Simulation summary

formula  space group  case  functional  remark  result
β-silicon nitride  P6$_3$/m  silicon-site phosphorus next to silicon-site hafnium, charge +1, atom: N with 1 P at 1.60 Å, 1 Si at 1.73 Å and 1 Hf at 2.04 Å, 1.6 Å from the defect  r²SCAN ΔSCF  such values missed their lab check  N 1s core-level shift relative to the same site in the perfect crystal 0.69 eV; N 1s BE shift referenced to the mean over N sites in the pristine host 0.38 eV; initial-state contribution to the N 1s core-level shift relative to the same site in the perfect crystal 0.82 eV; ΔE$_B$(N 1s) due to final-state effects (vs. the same site in the pristine host) -0.13 eV
bare rutile TiO2(110)  -  N atom (in H3N2; bonded to 2 H and N, and to Ti of the surface) of the adsorbed product of the step N2H4 → NHNH2* + H* (N2H4 dissociates at a bond to H), coverage 0.87 per nm²  PBEsol ΔSCF on r²SCAN+rVV10 geometries  not checked against measurements; the product may have lower forms  N 1s core-level shift (CLS) from the line of N with bonds to 2 H and to N in gas-phase N$_2$H$_4$ 0.37 eV
Si(100)-(2×1) with every dimer capped by one NH$_2$ and one H, the NH$_2$ groups aligned on one side of the row  -  N atom (bonded to 2 C and Zr; accepting an H bond from N; one of 4 alike) of intact adsorbed Zr(NMe2)4, surface concentration Γ = 0.85 nm⁻²  HSE06 ΔSCF on r²SCAN+rVV10 geometries  not checked against measurements  N 1s CLS (reference: N coordinated to 2 C and 1 Zr in a free Zr(NMe2)4 molecule) -1.29 eV